Within r²SCAN, NaLaTe2 (R-3m) is found to have a formation energy of -1.67 eV per atom.
Rh4As4Se3S (Cm) was studied in r²SCAN, where its formation energy equals -0.66 eV per atom.